[DFT (r2SCAN)] Cs4BaI5 (space group R-3m): transport spin polarization (negative if minority spins dominate) = 0.00 %, smallest principal plasma frequency = 0.13 eV, ħω_p (largest principal component) = 1.88 eV, resistivity × mean free path (ρλ) = 85.3 10⁻¹⁶ Ω m², resistivity–mean free path product along the most favorable axis = 57.1 10⁻¹⁶ Ω m², rms Fermi velocity = 4.03 10⁵ m/s
[r²SCAN+rVV10] GaZr4Se8 (space group F-43m): transport spin polarization (negative if minority spins dominate) = 0.00 %, rms Fermi velocity = 2.80 10⁵ m/s, smallest principal plasma frequency = 1.79 eV, resistivity × mean free path (ρλ) = 45.7 10⁻¹⁶ Ω m², resistivity–mean free path product along the most favorable axis = 45.7 10⁻¹⁶ Ω m², resistivity–mean free path product along the least favorable axis = 45.7 10⁻¹⁶ Ω m²
[DFT (r2SCAN)] K2Ni12As7 (space group P-6): transport spin polarization (negative if minority spins dominate) = 0.00 %, smallest principal plasma frequency = 1.57 eV, ħω_p (largest principal component) = 3.70 eV, resistivity × mean free path (ρλ) = 20.8 10⁻¹⁶ Ω m², resistivity–mean free path product along the most favorable axis = 10.4 10⁻¹⁶ Ω m², resistivity–mean free path product along the least favorable axis = 41.6 10⁻¹⁶ Ω m²
[DFT (r2SCAN)] Ni3RhSi4 (space group P21/m): transport spin polarization (negative if minority spins dominate) = 0.00 %, smallest principal plasma frequency = 2.47 eV, ħω_p (largest principal component) = 4.64 eV, resistivity × mean free path (ρλ) = 17.6 10⁻¹⁶ Ω m², resistivity–mean free path product along the most favorable axis = 12.9 10⁻¹⁶ Ω m², resistivity–mean free path product along the least favorable axis = 43.5 10⁻¹⁶ Ω m²
[DFT (r2SCAN)] Mg4In5Al (space group P4/m): transport spin polarization (negative if minority spins dominate) = 0.00 %, smallest principal plasma frequency = 7.80 eV, ħω_p (largest principal component) = 7.80 eV, resistivity × mean free path (ρλ) = 10.1 10⁻¹⁶ Ω m², resistivity–mean free path product along the most favorable axis = 10.0 10⁻¹⁶ Ω m², resistivity–mean free path product along the least favorable axis = 10.3 10⁻¹⁶ Ω m²
[r²SCAN+rVV10] BiIn2Te3 (space group P-3m1): transport spin polarization (negative if minority spins dominate) = 0.00 %, rms Fermi velocity = 7.04 10⁵ m/s, smallest principal plasma frequency = 4.13 eV, resistivity × mean free path (ρλ) = 21.3 10⁻¹⁶ Ω m², resistivity–mean free path product along the most favorable axis = 20.8 10⁻¹⁶ Ω m², resistivity–mean free path product along the least favorable axis = 21.6 10⁻¹⁶ Ω m²
[DFT (r2SCAN)] Ti2Si (space group I4/mcm): transport spin polarization (negative if minority spins dominate) = 0.00 %, smallest principal plasma frequency = 2.58 eV, ħω_p (largest principal component) = 3.90 eV, resistivity × mean free path (ρλ) = 20.0 10⁻¹⁶ Ω m², resistivity–mean free path product along the most favorable axis = 12.9 10⁻¹⁶ Ω m², resistivity–mean free path product along the least favorable axis = 27.5 10⁻¹⁶ Ω m²
[DFT (r2SCAN)] Y3As2Se (space group Immm): transport spin polarization (negative if minority spins dominate) = 0.00 %, smallest principal plasma frequency = 3.97 eV, ħω_p (largest principal component) = 4.39 eV, resistivity × mean free path (ρλ) = 22.8 10⁻¹⁶ Ω m², resistivity–mean free path product along the most favorable axis = 21.4 10⁻¹⁶ Ω m², resistivity–mean free path product along the least favorable axis = 25.2 10⁻¹⁶ Ω m²
[DFT (r2SCAN)] In3Te2 (space group R-3m): transport spin polarization (negative if minority spins dominate) = 0.00 %, smallest principal plasma frequency = 3.38 eV, ħω_p (largest principal component) = 3.65 eV, resistivity × mean free path (ρλ) = 27.5 10⁻¹⁶ Ω m², resistivity–mean free path product along the most favorable axis = 26.8 10⁻¹⁶ Ω m², resistivity–mean free path product along the least favorable axis = 28.8 10⁻¹⁶ Ω m²
[DFT (r2SCAN)] Ba2Ni3N2 (space group Aea2): transport spin polarization (negative if minority spins dominate) = -11 %, smallest principal plasma frequency = 0.65 eV, ħω_p (largest principal component) = 3.43 eV, resistivity × mean free path (ρλ) = 34.4 10⁻¹⁶ Ω m², resistivity–mean free path product along the most favorable axis = 13.7 10⁻¹⁶ Ω m², resistivity–mean free path product along the least favorable axis = 333.0 10⁻¹⁶ Ω m²
[DFT (r2SCAN)] Rh3Pb2S2 (space group R-3m): transport spin polarization (negative if minority spins dominate) = 0.00 %, smallest principal plasma frequency = 2.55 eV, ħω_p (largest principal component) = 2.80 eV, resistivity × mean free path (ρλ) = 23.2 10⁻¹⁶ Ω m², resistivity–mean free path product along the most favorable axis = 21.6 10⁻¹⁶ Ω m², resistivity–mean free path product along the least favorable axis = 27.5 10⁻¹⁶ Ω m²
[DFT (r2SCAN)] CsRh4Sb12 (space group Im-3): transport spin polarization (negative if minority spins dominate) = 0.00 %, smallest principal plasma frequency = 1.69 eV, ħω_p (largest principal component) = 1.69 eV, resistivity × mean free path (ρλ) = 46.0 10⁻¹⁶ Ω m², resistivity–mean free path product along the most favorable axis = 46.0 10⁻¹⁶ Ω m², resistivity–mean free path product along the least favorable axis = 46.0 10⁻¹⁶ Ω m²